DFT results

Ga2NP (P3m1), (11-20) face, film 5.3 angstroms in thickness | GGA-PBEsol | E_vac − E_VBM: 5.4 eV
brookite titanium dioxide, (010) face, film 13.9 angstroms in thickness | GGA-PBE | E_vac − E_VBM: 7.7 eV; vs observed: TiO2 (phase not stated): ionisation energy = 7.3 eV
BiSbSeTe2 (P2/m), sheet, 1 layer | HSE06 | E_vac − E_VBM: 5.5 eV
zinc-blende Si0.5Ge0.5 (F-43m), (110) face, slab thickness 15.7 Å, H-passivated | r²SCAN | E_vac − E_VBM: 4.5 eV
NaGe2N3 (Cmc2_1), (110) face, film 15.1 angstroms in thickness | r2SCAN+rVV10 | E_vac − E_VBM: 4.9 eV
ordered Sc0.75Al0.25N (C2/m), (010) face, film 4.6 angstroms in thickness | GGA-PBEsol | E_vac − E_VBM: 3.6 eV
FeTa2O6 (iron(II) tantalate) (P4_2/mnm), (100) face, film 9.6 angstroms in thickness | HSE06 | E_vac − E_VBM: 6.6 eV
GaSe, sheet, under -0.8% of biaxial strain in its plane | LDA | E_vac − E_VBM: 6.0 eV